Computed values

crystal & space group & case & experiment & theory & result \\
\hline
trigonal Pt2Se6Zr & P-3m1 & - & - & PBE+D3(BJ) & N(E) within ~0.2 eV of E_F 0.148 states/eV per atom \\
rhombohedral N5NbTi4 & R-3m & uniaxially strained by +1.6% along [0001] & - & DFT-r2SCAN & atomic volume 10 A^3/atom \\
rhombohedral Cl7Ga4 & R-3m & - & - & PET-OMAD-S (machine-learned potential) & atomic volume 26 A^3/atom \\
orthorhombic IrPtSi2 & Pmc21 & in the unit cell of IrNiSi2 & - & DFT (LDA) & theoretical band-gap energy 0.0 eV \\
cubic TeZn & - & - & formation enthalpy -119.3 kJ/mol (298 K) & PET-MAD-S 1.6 (machine-learned potential) & formation enthalpy -0.6 eV atom⁻¹ \\
Ga3P2As & Imm2 & - & - & DFT-PBEsol & bulk modulus 79 GPa \\
hexagonal AlBNP & P-6m2 & -1% isotropic strain within the (0001) plane & - & PBE+D3 & atomic volume 15 A^3/atom \\
trigonal Hf2N6Nb3Ti & P3m1 & - & - & DFT (LDA) & atomic volume 10 A^3/atom \\